Compound, Space group, System, Method, Remark, Number of unpaired spins in charge state 0, Number of unpaired spins in charge state -1
zircon-type holmium orthoarsenate, -, Si substitutional on As (SiAs), r2SCAN with HSE06 band edges, further charges may be stable, 1, 0.00
Ag2CdSiSe3S, Cm, "N on Se's site, site 4b at 0.12 0.22 0.72", r2SCAN+rVV10 with HSE06 band edges, -, 1, 0.00